{"compound": "MoO5W", "space_group": "#107", "method": "GGA-PBEsol", "DOS near EF (about ±0.2 eV) [states/eV per atom]": 0.404}
{"compound": "CdMn4S5", "space_group": "#166", "system": "under biaxial strain of +1.5% in the (0001) plane", "method": "GGA-PBEsol", "εzz (z normal to the (0001) plane) [%]": -1.311}